DFT results

crystal	space group	system	method	remark	result
ordered In0.4Al0.6P0.8Sb0.2	Cm	-	DFT (PBEsol)	doubtful	hole effective mass (harmonic mean over directions) 0.241 m_0
SrSbVO5	P-1	-	r2SCAN meta-GGA	-	hole effective mass (harmonic mean over directions) 1.473 m_0
Pb2Y2ZnW2O12	R-3	+1% biaxial strain parallel to (0001), zero out-of-plane strain	r2SCAN meta-GGA	-	hole effective mass (harmonic mean over directions) 0.988 m_0; energy relative to the unstrained structure 2.436 meV atom⁻¹; mean in-plane stress σ∥ (positive = tensile) 3.371 GPa
Bi2GeO5	Cmc21	+2% biaxial strain in the (100) plane, other dimensions held	r2SCAN meta-GGA	-	hole effective mass (harmonic mean over directions) 1.505 m_0; energy relative to the unstrained structure 4.082 meV atom⁻¹; mean in-plane stress σ∥ (positive = tensile) 2.437 GPa
Cs2Na2NiPdSe4	Pmm2	-	AM05+U	-	hole effective mass (harmonic mean over directions) 0.746 m_0
Au2CdGeS4	Pmn21	-	r2SCAN meta-GGA	doubtful	hole effective mass (harmonic mean over directions) 0.737 m_0
C18H10S4	P-1	-	rVV10	doubtful	hole effective mass (harmonic mean over directions) 1.590 m_0
CaZrWO6 (calcium zirconium tungsten oxide)	P312	-	HSE06 hybrid DFT	doubtful	hole effective mass (harmonic mean over directions) 4.035 m_0
C6H4N2O4	P21/c	at 3 GPa	r²SCAN+D4	doubtful	hole effective mass (harmonic mean over directions) 2.756 m_0
TeAsBr	C2/m	in the unit cell of TeAsI	DFT-LDA	doubtful	hole effective mass (harmonic mean over directions) 0.922 m_0
C6H17SbN2O5	P-1	on the lattice of C6H17AsN2O5	HSE06+D3	doubtful	hole effective mass (harmonic mean over directions) 7.180 m_0
ordered Cs0.5K1.5S	P-4m2	in the unit cell of CsRb3S2	DFT (PBEsol)	-	hole effective mass (harmonic mean over directions) 2.400 m_0; Voigt–Reuss–Hill shear modulus 5.78 GPa; Young's modulus E in the Hill approximation 14.93 GPa; elastic tensor component C11 20.44 GPa; elastic tensor component C12 10.72 GPa
C7H5AtO2	P21	-	MS-PBEl	-	hole effective mass (harmonic mean over directions) 1.856 m_0
Kr	Fm-3m	-	MS0	doubtful	hole effective mass (harmonic mean over directions) 2.906 m_0
LaYGeN2O2	P3m1	-	r2SCAN meta-GGA	-	hole effective mass (harmonic mean over directions) 1.700 m_0
C10H10Br2O2	Cc	at 2 GPa	MVS	-	hole effective mass (harmonic mean over directions) 2.169 m_0
Bi6Se4S2Te3	P-1	-	r²SCAN+D3(BJ)	-	hole effective mass (harmonic mean over directions) 0.441 m_0; energy relative to the Cm ordering 0.177 meV atom⁻¹
Ge2H6O2S	Cmcm	under uniaxial strain of -2.25% in the [010] direction, other dimensions fixed	rVV10	doubtful	hole effective mass (harmonic mean over directions) 1.152 m_0
NaBaZnSb	F-43m	on the lattice of NaBaHgSb	DFT (PBEsol)	doubtful	hole effective mass (harmonic mean over directions) 1.179 m_0
MgV2O5 (magnesium vanadium oxide)	Cmcm	at 3 GPa	r2SCAN meta-GGA	doubtful	hole effective mass (harmonic mean over directions) 5.191 m_0
Pb2Ge3Se5	R-3m	-	r2SCAN meta-GGA	doubtful: the gap is so narrow that the bands may be inverted	hole effective mass (harmonic mean over directions) 0.070 m_0
monoclinic ZrO2	-	[010], [100] shear strain component = +1.5%	DFT-LDA	doubtful	hole effective mass (harmonic mean over directions) 2.685 m_0
Li2CrBr4 (lithium chromium bromide)	C2/m	-0.8% (010) biaxial strain	HSE06 hybrid DFT	-	hole effective mass (harmonic mean over directions) 2.300 m_0; largest atomic spin magnetic moment 3.738 Bohr magnetons; energy relative to the unstrained structure 0.345 meV atom⁻¹; mean in-plane stress σ∥ (positive = tensile) -0.271 GPa
Li2SiSeO6	R3	on the lattice of Li2SiTeO6	MS2	-	hole effective mass (harmonic mean over directions) 2.846 m_0
CO2	Pa-3	at 4 GPa	HLE17	doubtful	hole effective mass (harmonic mean over directions) 4.450 m_0
LiAgPb2Cl6 (lithium silver lead chloride)	R3	-	DFT-LDA	doubtful	hole effective mass (harmonic mean over directions) 4.689 m_0
ordered In0.2Al0.8P0.4As0.6	Imm2	in the unit cell of InGa4P2As3	DFT (PBEsol)	-	hole effective mass (harmonic mean over directions) 0.368 m_0
CsGaCdCl6 (cesium gallium cadmium chloride)	P312	-	HSE06 hybrid DFT	doubtful	hole effective mass (harmonic mean over directions) 3.300 m_0
Bi2Te3O10	C2/c	-	DFT (PBEsol)	doubtful	hole effective mass (harmonic mean over directions) 1.494 m_0
Au2CdSiSe2Te2	Fmm2	-	HSE06 hybrid DFT	doubtful	hole effective mass (harmonic mean over directions) 0.113 m_0
Ge4RuP4	P1	under uniaxial strain of -2.25% in the [100] direction, other dimensions fixed	MS2	doubtful: the k-points may have missed a band edge, or a crossing of bands	hole effective mass (harmonic mean over directions) 0.382 m_0
SrNiCl6 (strontium nickel chloride)	R-3	-	DFT (PBEsol)	doubtful: two programs disagree under PBEsol	hole effective mass (harmonic mean over directions) 3.291 m_0